1. Sr<sub>4</sub>SbTe<sub>2</sub>Cl in I4/mmm, biaxially strained by -1.2% in the (100) plane: DFT (r2SCAN) ε<sub>s</sub> 15.8
2. CsSiS<sub>3</sub> in P-1: DFT (r2SCAN) ε<sub>s</sub> 7.8